Computed values

| formula | space group | functional | result |
|---|---|---|---|
| Fe2I8NaRb | P-3 | r2SCAN+U+rVV10 shifted to the HSE06 gap | real part of the refractive index at 589 nm with the electric field perpendicular to c 2.39; c-axis refractive index at 589 nm 2.37 |
| La2O6TiV | P21/c | r2SCAN+U shifted to the HSE06 gap | refractive index at 589 nm in a direction 3° from the a axis 3.84; n(589 nm) nearly ⊥ ab 3.99; RI at 589 nm (along b) 4.16 |